PBE+D4 run on wurtzite BP, (10-10) slab, t_film = 8.3 Å (remark: doubtful: it includes the strain energy of another functional's geometry) finished: surface energy γ = 1.9 J/m^2
SCAN run on hexagonal Ca2SbBr [No. 187], (11-20) slab, t_film = 5.3 Å (remark: doubtful: it includes the strain energy of another functional's geometry) finished: surface energy γ = 0.3 J/m^2
DFT-PBEsol run on TiBi2AlO6 [R-3], (11-20) surface, 11.1 Å film finished: surface energy γ = 0.5 J/m^2
DFT-PBE run on zincblende AlP, (110) slab, t_film = 5.8 Å finished: surface energy γ = 1.0 J/m^2
WC run on Au, (111) slab, t_film = 7.1 Å finished: surface energy γ = 1.0 J/m^2 [measured: Au (fcc, Fm-3m): mean surface energy = 1.4 J/m² (solid surface tension)]
WC run on orthorhombic CoNi3B2 [No. 42], (110) slab, t_film = 5.4 Å (remark: doubtful: it includes the strain energy of another functional's geometry) finished: surface energy γ = 3.1 J/m^2
SevenNet-0 (machine-learned potential) run on Ge2STe [Cm], (010) surface, 16.1 Å film finished: surface energy γ = 0.2 J/m^2
DFT-r2SCAN run on CeCu2SiGe [I4mm], (100) surface, 4.1 Å film (remark: doubtful: the cell isn't fully relaxed) finished: surface energy γ = 1.5 J/m^2
SevenNet-0 (machine-learned potential) run on monoclinic Mg2MnB6 [No. 12], (001) slab, t_film = 6.1 Å finished: surface energy γ = 1.6 J/m^2
PET-OMAD-S (machine-learned potential) run on hexagonal TiMoN2 [No. 194], (11-20) slab, t_film = 5.7 Å finished: surface energy γ = 2.3 J/m^2
MACE-MPA-0 (machine-learned potential) run on L12 PtFe3 [Pm-3m], (111) surface, 8.6 Å film finished: surface energy γ = 1.8 J/m^2
PET-OMat-S (machine-learned potential) run on orthorhombic Ti2NbN3 [No. 71], (001) slab, t_film = 9.1 Å finished: surface energy γ = 2.4 J/m^2